DFT results

Task: estimate the r2SCAN result for ZnPtTeO$_{6}$ [P-31c].
Answer: pressure coefficient of the band gap dE_g/dP 35.0 meV/GPa, calculated band-gap deformation potential dE_g/d ln V -4.84 eV, calculated a$_{V}$ (lowest direct gap) -1.68 eV and hydrostatic bulk modulus 138 GPa

Task: estimate the r2SCAN result for Y$_{3}$Rh$_{4}$In$_{7}$ [C2/m].
Answer: closest Rh–In contact distance 2.64 Å and closest Y–Rh contact distance 3.06 Å

Task: estimate the HSE06 result for Mg3MnO4 [I4/mmm].
Answer: calculated direct gap E$_{g}$^dir 3.92 eV

Q: What does r2SCAN give for KPd$_{2}$O$_{3}$ [R-3m]?
A: The mean Bader charge on potassium atoms is 0.87 e, the mean Bader charge on palladium atoms is 0.98 e and the mean Bader charge on oxygen atoms is -0.94 e.